First-principles data

At the DD-PBE0 on HSE06 geometries level, a nearest-neighbor B_Si–Cl_C pair in 4H-SiC (No. 186) (4H polytype, charge -1, spin 1/2, on the hexagonal site of C and the quasi-cubic site of Si, about C1 symmetry, nucleus: C with 4 Si at 1.88 to 1.89 Å, 4.42 Å from the atom with the most spin) shows an A_iso(¹³C) of 23.5 MHz, a dipolar part of the ¹³C hyperfine interaction, (A∥ − A_iso)/2 of 1.47 MHz and a spin-up minus spin-down electron count in the atom's Voronoi cell of 0.016 electrons.